Calculated properties

## Li2SiTe3 (Imm2, No. 44)
DFT (r2SCAN) results
effective mass of electrons: 0.32 m_e

## C18H8Se4 (P2_1/c, No. 14)
revTPSS results
effective mass of electrons: 3.25 m_e

## Ba3VN3 (Cmcm), on the lattice of Sr3VN3
DFT (r2SCAN) results
DOS near E_F (about ±0.4 eV): 0.166 states/eV per atom

## C7H8Cl2O4 (C2, No. 5), 2 GPa
r2SCAN+D3(BJ)-ATM results
effective mass of electrons: 4.46 m_e